When the (001) surface of orthorhombic Y2HfO5 (space group Cmcm) (10.8 Å film) is calculated with r²SCAN, the γ_surf is 1.44 J/m^2. When Fe4Ni3Pt (space group I4/mmm) is calculated with PBEsol, the cell volume per atom is 11.5 Å^3/atom. When Pb4Cd3TeS2Se4 (space group Cm) is calculated with r²SCAN (remark: doubtful: the cells may differ in a second way, such as a distortion that only some of them made, so their differences needn't come from the stated change), the calculated bandgap is 0.85 eV. We ran r²SCAN on V_{Sr}^{0} in tetragonal Sr2Rh4NiSb3 (space group P-4m2) (30-atom cell) and found that its average outward relaxation of the first-neighbor shell around the defect is -0.021 Å and its largest displacement of a host atom is 0.114 Å. When Li_{Cu} (site 2 of 2) in tetragonal Cu3Sn (space group I4/mmm) (1 in 24) is calculated with HSE06, the substitution energy E_sub is -0.51 eV. We ran r²SCAN+D3(BJ) on monoclinic In2Ga4Te3S3 (space group Cm) and found that its cell volume per atom is 27.1 Å^3/atom. We ran HSE06 on Si substituting for Ir in IrN2 (space group P21/c) (1 in 12) (remark: doubtful: it includes the strain energy of another functional's geometry) and found that its substitution energy E_sub is -1.07 eV. When the (10-11) surface of rhombohedral KSnF3 (space group R-3) (21.4 Å film) is calculated with LDA, the IP is 5.17 eV.